Simulation summary

Si (Fd-3m) with O on 3.12% of the Si sites (1.5×10²¹ cm⁻³), periodic array of neutral dopants, at the undoped r2SCAN lattice, site symmetry mm2, no spin-orbit coupling
functional: HSE06 on r2SCAN geometries
remark: not checked against measurements; the host is distorted throughout the cell
CB group velocity divided by that of the pristine host, corrected for supercell folding and taken at the level one electron per impurity atom would reach: 0.89
spectral weight of the unfolded conduction band at the level corresponding to one electron per dopant: 66 %
O contribution to the conduction band at the energy reached by filling it with one electron per dopant: 2.7 %
fraction of the conduction band on the replaced host atom prior to doping, at the filling level for one electron per dopant: 3.1 %

AlAs (F-43m) with Ge on 3.12% of the As sites (6.8×10²⁰ cm⁻³), periodic array of neutral dopants, at the undoped r2SCAN lattice, no spin-orbit coupling
functional: TASK on r2SCAN geometries
remark: not checked against measurements; the mass is rough, as the band is strongly mixed
doped-to-undoped band velocity ratio at the Fermi surface, corrected for supercell band folding: 0.99

Mo-doped MgZnO$_{2}$ (Pmc2₁), 6.25% Mo_Zn, 1.3×10²¹ cm⁻³, ordered alloy, periodic array of neutral dopants, at the undoped r2SCAN lattice, site symmetry 1, no spin-orbit coupling
functional: HSE06 on r2SCAN geometries
remark: not checked against measurements; another form is close in energy, and other methods may prefer it
CB group velocity divided by that of the pristine host, corrected for supercell folding and taken at the level one electron per impurity atom would reach: 0.93
spectral weight of the unfolded conduction band at the level corresponding to one electron per dopant: 90 %
Mo contribution to the conduction band at the energy reached by filling it with one electron per dopant: 8.2 %
fraction of the conduction band on the replaced host atom prior to doping, at the filling level for one electron per dopant: 1.9 %

Te-doped GaP (F-43m, 7.7×10²⁰ cm⁻³, 3.12% of P sites substituted), periodic array of neutral dopants, at the undoped r2SCAN lattice, no spin-orbit coupling
functional: r²SCAN
remark: not checked against measurements
doped-to-undoped band velocity ratio at the Fermi surface, corrected for supercell band folding: 1.01
unfolded spectral weight at the Fermi level: 92 %
Te character of the band at the Fermi surface: 2.6 %
fraction of the band on the replaced host atom prior to doping, at the Fermi surface: 1.2 %

ZnO (P63mc) with Ta on 1.39% of the Zn sites (5.9×10²⁰ cm⁻³), periodic array of neutral dopants, at the undoped r2SCAN lattice, site symmetry 3m, no spin-orbit coupling
functional: r²SCAN
remark: not checked against measurements; another form is close in energy, and other methods may prefer it
doped-to-undoped band velocity ratio at the Fermi surface, corrected for supercell band folding: 0.88
unfolded spectral weight at the Fermi level: 73 %
Ta character of the band at the Fermi surface: 0.9 %
fraction of the band on the replaced host atom prior to doping, at the Fermi surface: 0.6 %

HfS2 (P-3m1) with Cl on 5.56% of the S sites (1.7×10²¹ cm⁻³), bulk layered crystal, periodic array of neutral dopants, at the undoped r2SCAN+rVV10 lattice, no spin-orbit coupling
functional: HSE06 on r2SCAN+rVV10 geometries
remark: not checked against measurements
doped-to-undoped band velocity ratio at the Fermi surface, corrected for supercell band folding: 0.95
unfolded spectral weight at the Fermi level: 96 %
Cl character of the band at the Fermi surface: 0.8 %
fraction of the band on the replaced host atom prior to doping, at the Fermi surface: 1.4 %

3C-SiC:Pb (F-43m, [Pb] = 1.5×10²¹ cm⁻³, 3.12% of C sites), periodic array of neutral dopants, at the undoped r2SCAN lattice, no spin-orbit coupling
functional: TASK on r2SCAN geometries
remark: not checked against measurements
CB group velocity divided by that of the pristine host, corrected for supercell folding and taken at the level one electron per impurity atom would reach: 1.02
spectral weight of the unfolded conduction band at the level corresponding to one electron per dopant: 75 %
Pb contribution to the conduction band at the energy reached by filling it with one electron per dopant: 5.9 %
fraction of the conduction band on the replaced host atom prior to doping, at the filling level for one electron per dopant: 0.9 %

InGaZnO$_{4}$:As (R3m, 11.1% substitution on the In site, [As] = 1.4×10²¹ cm⁻³), crystal with Ga and Zn in separate layers, periodic array of neutral dopants, at the undoped r2SCAN lattice, site symmetry m, no spin-orbit coupling
functional: HSE06 on r2SCAN geometries
remark: not checked against measurements; another form is close in energy, and other methods may prefer it
CB group velocity divided by that of the pristine host, corrected for supercell folding and taken at the level one electron per impurity atom would reach: 0.93
spectral weight of the unfolded conduction band at the level corresponding to one electron per dopant: 88 %
As contribution to the conduction band at the energy reached by filling it with one electron per dopant: 2.0 %
fraction of the conduction band on the replaced host atom prior to doping, at the filling level for one electron per dopant: 2.9 %

Ta-doped β-Ga$_{2}$O$_{3}$ (C2/m, 2.5% of Ga sites substituted, 9.5×10²⁰ cm⁻³), periodic array of neutral dopants, site beside 6 O, at the undoped r2SCAN lattice, site symmetry m, no spin-orbit coupling
functional: LAK on r2SCAN geometries
remark: not checked against measurements
doped-to-undoped band velocity ratio at the Fermi surface, corrected for supercell band folding: 0.98
unfolded spectral weight at the Fermi level: 97 %
Ta character of the band at the Fermi surface: 1.7 %
fraction of the band on the replaced host atom prior to doping, at the Fermi surface: 1.3 %

Ge (Fd-3m) with Zn on 3.12% of the Ge sites (1.4×10²¹ cm⁻³), periodic array of neutral dopants, at the undoped r2SCAN lattice, no spin-orbit coupling, conduction band edge taken at L
functional: TASK on r2SCAN geometries
remark: not checked against measurements; the mass is rough, as the band is strongly mixed
doped-to-undoped band velocity ratio at the Fermi surface, corrected for supercell band folding: 1

Tl-doped GaAs (F-43m, 3.4×10²⁰ cm⁻³, 1.56% of Ga sites substituted), periodic array of neutral dopants, at the undoped r2SCAN lattice, no spin-orbit coupling
functional: TASK on r2SCAN geometries
remark: not checked against measurements
CB group velocity divided by that of the pristine host, corrected for supercell folding and taken at the level one electron per impurity atom would reach: 0.99
spectral weight of the unfolded conduction band at the level corresponding to one electron per dopant: 98 %
Tl contribution to the conduction band at the energy reached by filling it with one electron per dopant: 3.9 %
fraction of the conduction band on the replaced host atom prior to doping, at the filling level for one electron per dopant: 1.0 %

GaAs (F-43m) with Hf on 3.12% of the Ga sites (6.9×10²⁰ cm⁻³), periodic array of neutral dopants, at the undoped r2SCAN lattice, no spin-orbit coupling
functional: TASK on r2SCAN geometries
remark: not checked against measurements
CB group velocity divided by that of the pristine host, corrected for supercell folding and taken at the level one electron per impurity atom would reach: 0.89
spectral weight of the unfolded conduction band at the level corresponding to one electron per dopant: 86 %
Hf contribution to the conduction band at the energy reached by filling it with one electron per dopant: 4.7 %
fraction of the conduction band on the replaced host atom prior to doping, at the filling level for one electron per dopant: 1.9 %

2H-WS2 (P63/mmc) with N on 1% of the S sites (3.7×10²⁰ cm⁻³), bulk layered crystal, periodic array of neutral dopants, at the undoped r2SCAN+rVV10 lattice, no spin-orbit coupling
functional: TASK on r2SCAN+rVV10 geometries
remark: not checked against measurements; the mass is rough, as the band is strongly mixed
doped-to-undoped band velocity ratio at the Fermi surface, corrected for supercell band folding: 0.84

Be-doped Ge (Fd-3m, 3.4×10²⁰ cm⁻³, 0.781 at.% substitutional Be), periodic array of neutral dopants, at the undoped r2SCAN lattice, no spin-orbit coupling, conduction band edge taken at L
functional: TASK on r2SCAN geometries
remark: not checked against measurements
doped-to-undoped band velocity ratio at the Fermi surface, corrected for supercell band folding: 0.99
unfolded spectral weight at the Fermi level: 88 %
Be character of the band at the Fermi surface: 1.7 %
fraction of the band on the replaced host atom prior to doping, at the Fermi surface: 0.8 %

MgZnO2 (Pmc21) with Ce on 6.25% of the Zn sites (1.3×10²¹ cm⁻³), ordered alloy, periodic array of neutral dopants, at the undoped r2SCAN lattice, no spin-orbit coupling
functional: HSE06 on r2SCAN geometries
remark: not checked against measurements
doped-to-undoped band velocity ratio at the Fermi surface, corrected for supercell band folding: 1
unfolded spectral weight at the Fermi level: 93 %
Ce character of the band at the Fermi surface: 3.4 %
fraction of the band on the replaced host atom prior to doping, at the Fermi surface: 1.9 %

F-43m phase of ZnSe with N-for-Se substitution at 6.25% of the Se positions (doping level 1.4×10²¹ cm⁻³), periodic array of neutral dopants, at the undoped r2SCAN lattice, no spin-orbit coupling
functional: HSE06 on r2SCAN geometries
remark: not checked against measurements
doped-to-undoped band velocity ratio at the Fermi surface, corrected for supercell band folding: 0.95
unfolded spectral weight at the Fermi level: 93 %
N character of the band at the Fermi surface: 4.2 %
fraction of the band on the replaced host atom prior to doping, at the Fermi surface: 5.0 %